formula  space group  case  theory  remark  result
In  Fm-3m  -  hybrid DFT (HSE06)  doubtful: it includes the strain energy of another functional's geometry  structural energy difference relative to the I4/mmm form -25.71 meV/atom
palladium nickel tin germanide Pd2Ni2SnGe  C2/m  -  DFT (r2SCAN)  -  formation enthalpy -0.34 eV atom⁻¹
Ca2MgO2I2  C2/m  -  hybrid DFT (HSE06)  -  theoretical lowest direct bandgap 4.492 eV; optical transition energy (median) 7.837 eV
Hf2SnSiO8  Imm2  -  SevenNet-0+D3(BJ) (machine-learned potential)  -  mean atomic volume 11.3 Å³ per atom
Ba6MoWO12  R-3  -1% biaxial strain in the (10-10) plane  DFT (r2SCAN)  -  total energy per atom referenced to zero strain 1.565 meV/atom; ⟨σ∥⟩ (tension positive) -1.182 GPa
Cd4HgSe2Te3  R3m  at 4 GPa  DFT (r2SCAN)  -  mean atomic volume 30.3 Å³ per atom
Cd4MgSTe4  R3m  -  DFT (PBEsol)  -  theoretical VBM–CBM gap 0.39 eV
manganese rhodium telluride MnRhTe  F-43m  -  DFT (PBEsol)  without LO-TO splitting  top zone-centre optical mode 208 cm^-1
SiH4  C2/c  -  mBEEF  -  hole effective mass mh* harmonically averaged over directions 1.706 m0; optical transition energy (median) 9.416 eV
CaYB2S6  R-3  -  SevenNet-0 (machine-learned potential)  -  formation enthalpy -1.07 eV atom⁻¹
CBrN  P4/nmm  external pressure of 1.5 GPa  HSE06+D3  -  volume change -16.29 %
cesium niobium oxide Cs3NbO4  Imm2  under biaxial strain of +1.5% in the (001) plane  PET-OMAD-S (machine-learned potential)  -  total energy per atom referenced to zero strain 1.488 meV/atom; ⟨σ∥⟩ (tension positive) 0.605 GPa
KYHfTiO6  F-43m  -  MS1  -  electron band mass 0.54 m0
potassium ruthenium bismuth oxide KRuBi2O6  R3  under biaxial strain of -2.4% in the (0001) plane  DFT (r2SCAN)  doubtful  reflectivity at 589 nm 25.26 %; real refractive index (589 nm) 2.472; 589 nm extinction coefficient 1.084; real refractive index (193 nm) 1.904; 193 nm extinction coefficient 1.601
Ta3TiMn8In4  Pm-3m  -  rMS-RPBEl  doubtful: it includes the strain energy of another functional's geometry  formation enthalpy 0.07 eV atom⁻¹
Mo2RhCu5 intermetallic  Amm2  -  PET-OMat-S (machine-learned potential)  -  mean atomic volume 13.2 Å³ per atom